NiSn(BO<sub>3</sub>)<sub>2</sub>(10-14) in R-3 by HSE06, as a correction to r2SCAN+U+rVV10 -> IP (HSE06) 8.53 eV, electron affinity χ of the lowest-energy surface calculated with HSE06 3.40 eV
AgZnGaSe<sub>3</sub>(110) in I-42d by HSE06, as a correction to r2SCAN+rVV10 -> IP (HSE06) 6.05 eV, electron affinity χ of the lowest-energy surface calculated with HSE06 4.39 eV